Computed values

## amorphous InGaO_x (In/Ga = 3/1), O atom (bonded to 4 In at 2.15 to 2.36 Å), quenched sample no. 3, free of defects
r2SCAN results
remark: such values missed their lab check; a learned potential made the glass
¹⁷O quadrupole coupling constant (C_Q): 2.96 MHz
asymmetry parameter of the nuclear quadrupole interaction: 0.71

## amorphous indium gallium zinc oxide with an atomic ratio of In:Ga:Zn = 1:1:4, O atom (bonded to 4 Zn; 2.96 Å from the defect) at interstitial H (charge +1; as a hydroxyl; nearest metals Zn at 2.5 Å, Zn at 2.5 Å, Zn at 2.6 Å, Zn at 2.7 Å and Ga at 3.2 Å)
r2SCAN results
remark: such values missed their lab check; a learned potential made the glass; the sign means little, as η is near 1
¹⁷O quadrupole coupling constant (C_Q): 3.19 MHz
asymmetry parameter of the nuclear quadrupole interaction: 0.99

## a-InGaZnO4 (low density, 5.53 g/cc), O atom (bonded to 1 Ga and 3 Zn at 1.86 to 2.16 Å), quenched sample no. 5, free of defects
LAK on r²SCAN geometries results
remark: such values missed their lab check; a learned potential made the glass
¹⁷O quadrupole coupling constant (C_Q): 3.59 MHz

## amorphous indium gallium zinc oxide with an atomic ratio of In:Ga:Zn = 1:3:6, O atom (bonded to 1 Ga and 3 Zn; 3.18 Å from the defect) at an O vacancy holding one H (charge -1; as H on metal; the missing O was bonded to 1 Ga and 3 Zn; nearest metals Ga at 1.7 Å, Zn at 2.0 Å, Zn at 2.7 Å, Zn at 3.1 Å and Zn at 3.2 Å)
LAK on r²SCAN geometries results
remark: such values missed their lab check; a learned potential made the glass; it may ionize in a larger cell; metals trap two of the electrons, and in HSE06 such forms are almost never as stable as charge +1
¹⁷O quadrupole coupling constant (C_Q): -2.47 MHz

## amorphous Ga2O3, O atom (bonded to 3 Ga; 3.47 Å from the defect) at an O vacancy holding two H (charge +2; as one H on metal and a hydroxyl; the missing O was bonded to 4 Ga; nearest metals Ga at 1.8 Å, Ga at 2.1 Å, Ga at 2.2 Å, Ga at 2.4 Å and Ga at 3.3 Å)
LAK on r²SCAN geometries results
remark: such values missed their lab check; a learned potential made the glass
¹⁷O quadrupole coupling constant (C_Q): 3.29 MHz

## amorphous indium gallium zinc oxide with an atomic ratio of In:Ga:Zn = 3:1:2, O atom (bonded to 3 In and 1 Zn at 1.98 to 2.20 Å), quenched sample no. 3, free of defects
r2SCAN results
remark: such values missed their lab check; a learned potential made the glass
¹⁷O quadrupole coupling constant (C_Q): 1.18 MHz
asymmetry parameter of the nuclear quadrupole interaction: 0.86

## amorphous InGaO_x (In/Ga = 1/5), O atom (bonded to 3 Ga; to 4 Ga without the defect; 3.12 Å from the defect) at an O vacancy (charge +2; the missing O was bonded to 1 In and 3 Ga; nearest metals In at 2.0 Å, Ga at 2.2 Å, Ga at 2.4 Å, Ga at 2.8 Å and Ga at 3.3 Å)
LAK on r²SCAN geometries results
remark: such values missed their lab check; a learned potential made the glass; includes a lasting rearrangement of the glass; the sign means little, as η is near 1
¹⁷O quadrupole coupling constant (C_Q): -4.08 MHz

## amorphous indium gallium zinc oxide with an atomic ratio of In:Ga:Zn = 5:1:3, O atom (bonded to 1 In, 1 Ga and 2 Zn; 3.62 Å from the defect) at an O vacancy holding two H (charge 0; as two H on metals; the missing O was bonded to 3 In and 1 Zn; nearest metals In at 2.0 Å, In at 2.5 Å, Zn at 2.5 Å, In at 2.7 Å and In at 2.8 Å)
HSE06 on r²SCAN geometries results
remark: such values missed their lab check; a learned potential made the glass; includes a lasting rearrangement of the glass
¹⁷O quadrupole coupling constant (C_Q): 2.38 MHz

## amorphous indium gallium zinc oxide with an atomic ratio of In:Ga:Zn = 2:2:1, O atom (bonded to 3 In and 1 Ga at 1.84 to 2.40 Å), quenched sample no. 3, free of defects
LAK on r²SCAN geometries results
remark: such values missed their lab check; a learned potential made the glass
¹⁷O quadrupole coupling constant (C_Q): 0.88 MHz

## amorphous In-Ga-Zn oxide (In:Ga:Zn = 4:1:1), O atom (bonded to 3 In; 3.07 Å from the defect) at interstitial H (charge +1; as a hydroxyl; nearest metals In at 2.7 Å, In at 2.8 Å, In at 2.9 Å, In at 3.0 Å and In at 3.1 Å)
HSE06 on r²SCAN geometries results
remark: such values missed their lab check; a learned potential made the glass; includes a lasting rearrangement of the glass
¹⁷O quadrupole coupling constant (C_Q): 5.39 MHz

## amorphous indium gallium zinc oxide with an atomic ratio of In:Ga:Zn = 5:1:6, O atom (bonded to 1 In, 1 Ga and 1 Zn; 2.86 Å from the defect) at an O vacancy holding one H (charge +1; as H on metal; the missing O was bonded to 1 In, 1 Ga and 1 Zn; nearest metals Ga at 1.8 Å, Zn at 2.0 Å, In at 2.5 Å, Zn at 3.3 Å and In at 3.8 Å)
LAK on r²SCAN geometries results
remark: such values missed their lab check; a learned potential made the glass
¹⁷O quadrupole coupling constant (C_Q): -4.10 MHz

## amorphous indium gallium zinc oxide with an atomic ratio of In:Ga:Zn = 2:1:1, O atom (bonded to 2 In and 1 Ga; to 3 In and 1 Ga without the defect; 2.30 Å from the defect) at an O vacancy (charge 0; the missing O was bonded to 2 In and 1 Ga; nearest metals Ga at 1.6 Å, In at 1.9 Å, In at 2.6 Å, Zn at 2.7 Å and Zn at 2.9 Å)
r2SCAN results
remark: such values missed their lab check; a learned potential made the glass; the sign means little, as η is near 1
¹⁷O quadrupole coupling constant (C_Q): 4.07 MHz
asymmetry parameter of the nuclear quadrupole interaction: 0.95

## amorphous In-Ga-Zn oxide (In:Ga:Zn = 3:1:1), O atom (bonded to 3 In and 1 Ga; to 2 In and 1 Ga without the defect; 2.88 Å from the defect) at interstitial H (charge -1; as a hydroxyl; nearest metals In at 2.7 Å, In at 2.7 Å, In at 2.9 Å, In at 3.0 Å and Ga at 3.0 Å)
HSE06 on r²SCAN geometries results
remark: such values missed their lab check; a learned potential made the glass; metals trap two of the electrons, and in HSE06 such forms are almost never as stable as charge +1
¹⁷O quadrupole coupling constant (C_Q): 2.64 MHz

## amorphous In-Zn oxide (In:Zn = 5:1), O atom (bonded to 3 In and 1 Zn; 3.63 Å from the defect) at an O vacancy holding two H (charge +2; as one H on metal and a hydroxyl; the missing O was bonded to 4 In and 1 Zn; nearest metals Zn at 2.0 Å, In at 2.3 Å, In at 2.6 Å, In at 2.7 Å and In at 2.8 Å)
LAK on r²SCAN geometries results
remark: such values missed their lab check; a learned potential made the glass
¹⁷O quadrupole coupling constant (C_Q): -2.52 MHz

## amorphous GaZnO_x (Ga/Zn = 1/2), O atom (bonded to 4 Zn at 1.91 to 2.15 Å), quenched sample no. 2, free of defects
LAK on r²SCAN geometries results
remark: such values missed their lab check; a learned potential made the glass
¹⁷O quadrupole coupling constant (C_Q): 3.59 MHz

## amorphous indium gallium zinc oxide with an atomic ratio of In:Ga:Zn = 2:1:3, O atom (bonded to 1 In, 1 Ga and 2 Zn; 3.43 Å from the defect) at interstitial H (charge -1; as a hydroxyl; nearest metals In at 2.5 Å, Zn at 2.7 Å, In at 2.8 Å, In at 2.8 Å and In at 3.1 Å)
r2SCAN results
remark: such values missed their lab check; a learned potential made the glass; it may ionize in a larger cell; metals trap two of the electrons, and in HSE06 such forms are almost never as stable as charge +1; includes a lasting rearrangement of the glass
¹⁷O quadrupole coupling constant (C_Q): -2.55 MHz
asymmetry parameter of the nuclear quadrupole interaction: 0.65